With DFT-LDA, we obtain for MgAg₂SiS₄ (space group I4̄2m) (at 1 GPa) a lowest zone-centre optic mode frequency (negative when imaginary) of 50.22 cm⁻¹, a mean clamped-ion dielectric constant of 6.341, a n∞ (orientational average) of 2.518 and an extraordinary minus ordinary refractive index of 0.139.